According to r2SCAN meta-GGA, BiIn4Sn2 (space group R-3m, no. 166) has a L* of 94, a CIELAB a* (+ red, − green) of 1, a CIELAB b* (+ yellow, − blue) of 0.00 and a chroma in the CIE L*a*b* colour space of 1.
According to r2SCAN meta-GGA, Al2Au3Mg3 (space group P6_3/mcm, no. 193) has an ε_2 at 3 eV excluding the intraband (Drude) term of 9.4 and an ε_2 at 5 eV excluding the intraband (Drude) term of 2.8.
According to r2SCAN+rVV10, Bi3Sb (space group Pmm2) has a 400–700 nm absorption cross section per volume of a sphere in water in the small-particle limit of 6.4 μm²/μm³ and a 700–1350 nm absorption cross section per volume of a sphere in water in the small-particle limit of 1.6 μm²/μm³.
According to r2SCAN meta-GGA, Au4BrRb7 (space group Cm, no. 8) has a density of states at the Fermi level of 0.57 per eV per atom.
According to r2SCAN meta-GGA, In2K2O6Pt (space group C2/m, no. 12) has an average Bader volume of K of 18.9 Å3, an average Bader volume of Pt of 13.1 Å3, an average Bader volume of In of 12.3 Å3 and an average Bader volume of O of 14.5 Å3.
At the r2SCAN+rVV10 level, paralaurionite (lead hydroxide chloride) shows a H 1s electron count per atom (filled states) of 0.3, a centre of gravity of the occupied H 1s states with respect to the top of the valence band of -5.76 eV, a Cl 3p electron count per atom (filled states) of 5.5 and a centre of gravity of the occupied Cl 3p states with respect to the top of the valence band of -1.70 eV.
According to r2SCAN+U, NiO4PdZn (space group Imma, no. 74) has an energy separation to the next valence band of the same spin of 0.22 eV.
According to r2SCAN+rVV10, Bi8CoPt3 (space group P2/m, no. 10) has a Co 3d electron count per atom (filled states) of 8.0, a Co 3d-band center vs. E_F (occupied states) of -1.47 eV, a Pt 5d electron count per atom (filled states) of 9.0, a Pt 5d-band center vs. E_F (occupied states) of -3.74 eV, a Bi 6s electron count per atom (filled states) of 1.8 and a Bi 6s-band center vs. E_F (occupied states) of -11.14 eV.
At the r2SCAN meta-GGA level, CoMo4Nb5 (space group P4/mmm, no. 123) shows a 450 nm reflectance of 56 %, a 550 nm reflectance of 56 %, a 633 nm reflectance of 61 % and a 650 nm reflectance of 61 %.
According to r2SCAN meta-GGA, GdLaO2 (space group R-3m, no. 166) has a 400–700 nm absorption cross section per volume of a sphere in water in the small-particle limit of 52 μm²/μm³ and a 700–1350 nm absorption cross section per volume of a sphere in water in the small-particle limit of 4.6 μm²/μm³.
At the r2SCAN meta-GGA level, Cu6Ga5Sc3 (space group Immm, no. 71) shows a ρλ along the worst axis of 22.2 ×10⁻¹⁶ Ω m².
According to r2SCAN+U, O6PuSrY (space group P-31c, no. 163) has a volume magnetization μ_0M of 0.081 T.
At the r2SCAN meta-GGA level, Y2Ni3PdSi4 (space group P-4m2) shows a shear modulus μ of 72.5 GPa, a Young's modulus of elasticity of 187 GPa, a Poisson's ratio of 0.29, a mass density of 6.26 g/cm3, a bulk modulus −V(∂P/∂V) of 148 GPa and a universal elastic anisotropy (A_U) of 0.39.
At the r2SCAN+rVV10 level, PaRb3S6U2 (space group C2/m, no. 12) shows a Rb 4p electron count per atom (filled states) of 6.0, a Rb 4p-band center vs. E_F (occupied states) of -12.77 eV, a Pa 6d electron count per atom (filled states) of 2.5, a Pa 5f electron count per atom (filled states) of 1.8, a Pa 5f-band center vs. E_F (occupied states) of -1.41 eV and a U 6d electron count per atom (filled states) of 2.2.
At the r2SCAN+rVV10 level, MnNbTe5 (space group Cmcm) shows a ⟨q_Bader⟩(Mn) of 0.79 e, a ⟨q_Bader⟩(Nb) of 1.30 e and a ⟨q_Bader⟩(Te) of -0.42 e.
According to r2SCAN+rVV10, Br6PaSe4 (space group P-1, no. 2) has a ⟨q_Bader⟩(Pa) of 2.43 e, a ⟨q_Bader⟩(Se) of 0.15 e and a ⟨q_Bader⟩(Br) of -0.51 e.
At the r2SCAN meta-GGA level, Ag2GaMg4 (space group R-3m, no. 166) shows a 11 component of the elastic stiffness tensor in Voigt notation of 91.3 GPa, a 12 component of the elastic stiffness tensor in Voigt notation of 44.8 GPa, a 13 component of the elastic stiffness tensor in Voigt notation of 31.8 GPa, a 33 component of the elastic stiffness tensor in Voigt notation of 82.7 GPa, a 44 component of the elastic stiffness tensor in Voigt notation of 19.2 GPa and a 14 component of the elastic stiffness tensor in Voigt notation of -12.6 GPa.
At the r2SCAN meta-GGA level, As2NiRuSr (space group I-4m2, no. 119) shows a ΔH_f of -0.70 eV per atom.
At the r2SCAN meta-GGA level, AgInGaBi (space group F-43m) shows a ΔH_f of 0.16 eV per atom.
According to r2SCAN meta-GGA, Hf2TiAlC (space group P4/mmm) has a mean ε2 over 800–2500 nm (interband only, no Drude term) of 20.
At the r2SCAN shifted to the HSE06 gap level, CuGeRhS4 (space group Imma, no. 74) shows a long-wavelength refractive index of 3.38, an ion-clamped dielectric constant of 11.4, a real refractive index (589 nm) of 4.09, an optical anisotropy Δn in the long-wavelength limit of 0.029, a birefringence at 589 nm of 0.282 and a photon energy hν at the 1 per micron onset of direct absorption of 1.36 eV.
According to r2SCAN meta-GGA, Ga2PdPt2Y (space group P-3m1, no. 164) has an unscreened plasma energy of the conduction electrons of 5.87 eV, an unscreened plasma energy (minimum over polarisation directions) of 4.33 eV, a lowest plasmon excitation energy of 13.81 eV, a quasi-static Q_LSPR (−ε_1/ε_2) at 633 nm of 0.45, a total solar absorptance of an opaque surface of 34 % and a fraction of daylight transmitted by a 10-nm-thick film of 32 %.
According to r2SCAN meta-GGA, IrMg2O8Rh (space group Cmmm, no. 65) has a mean Rh spin moment together with the spin it induces in its surroundings of 1.99 μB.
At the r2SCAN+U level, CoLiO9P3 (space group P2_12_12_1, no. 19) shows a magnetization M of 0.21 Bohr magnetons per atom.